Simulation summary

Calculations on rhombohedral strontium cobalt zinc oxide (Sr3CoZnO6) in R-3c (ferromagnetic) with EV93 yield a magnetic moment per atom of 0.1 μ_B/atom.
Calculations on Co11Si5 in Pm-3m with HISS yield a magnetic moment per atom of 0.7 μ_B/atom.
With HSE03, we obtain for Ba2RuBiO6 in Fm-3m (remark: not the ground state) a magnetic moment per atom of 0.3 μ_B/atom.
With DFT-LDA, we obtain for orthorhombic Ru-Cu-Pd compound RuCu5Pd3 in Imm2 a magnetic moment per atom of 0.1 μ_B/atom.
Calculations on monoclinic lead manganese tungsten oxide (Pb2MnWO6) in C2/m (120° spin spiral) with GGA-PBEsol yield a magnetic moment per atom of 0.0 μ_B/atom.
Calculations on rhombohedral iron bromide (FeBr3) in R-3 (pressurized to 2 GPa) with r2SCAN+rVV10+SOC yield a magnetic moment per atom of 0.0 μ_B/atom.
With optB88-vdW+SOC, we obtain for hexagonal uranium palladium germanide (UPdGe) in P-62m a magnetic moment per atom of 0.7 μ_B/atom.
Calculations on tetragonal Fe-Ru-Cu compound Fe2Ru9Cu in P4/mmm (+0.75% biaxial strain parallel to (001)) with GGA-PBEsol yield a magnetic moment per atom of 0.1 μ_B/atom.